First-principles data

Task: estimate the r²SCAN result for a neutral C monovacancy (VC) (site 3 of 3) in Ti3Ta2Al2C3 [R3m, no. 160] (40-atom cell, chemical potentials of the pure elements).
Answer: E_form 3.5 eV

Q: What does GAM give for a neutral Ga monovacancy (VGa) (4-fold site) in YZn2Ga2 [P4/nmm, no. 129] (30-atom cell, chemical potentials of the pure elements) (remark: doubtful: it includes the strain energy of another functional's geometry)?
A: The E_form is 1.2 eV.